* EuAcS2 [P4/mmm]: r2SCAN+rVV10 formation energy -2.40 eV per atom
* Rb4Sm3PuS8 [R-3m]: r2SCAN+rVV10 formation energy -2.11 eV per atom
* Sr3AgIn [Cmcm]: DFT (r2SCAN) permittivity at 633 nm (ε1) -6.6, permittivity at 633 nm (ε2) 7.1
* DyNa2O8PW [Ibca, no. 73]: DFT (r2SCAN) electrons per atom (filled shells, O 2p) 4.9, band centre from the valence band top (filled shells, O 2p) -1.88 eV
* MgMnPt2 [P4/mmm, no. 123]: DFT (r2SCAN) nearest neighbours (Mg–Pt) 2.72 Å, nearest neighbours (Mn–Pt) 2.72 Å
* FePtTa4 [P4/mcc, no. 124]: DFT (r2SCAN) states at Fermi level with spin-orbit coupling 0.86 per eV per atom, cohesive energy with spin-orbit coupling 6.89 eV/atom
* La4NaSe5 [I4/m, no. 87]: r2SCAN+rVV10 colour CIELAB (L*) 46, colour CIELAB (a*) -9, colour CIELAB (b*) 11, colour CIELAB (C*) 14
* La5C2I9 [P-1]: r2SCAN+rVV10 distance to the next valence band 0.03 eV
* HfLiRhSn [F-43m, no. 216]: DFT (r2SCAN) energy above hull 0.0 meV/atom, cohesive energy 4.93 eV/atom, density 10.28 g/cm³, formation energy with spin-orbit coupling -0.772 eV/atom
* CH5PO3N2 [P-1]: hybrid DFT (HSE06) calculated band gap 5.78 eV
* MnO6RhTi [P-31c, no. 163]: r2SCAN+U log moment slope with log volume 1.71, hydrostatic bulk modulus 217 GPa
* C15H12CrN2O2S2 [P-1, no. 2]: r2SCAN+rVV10 energy above hull 306 meV/atom, cohesive energy 5.05 eV/atom, density 1.69 g/cm³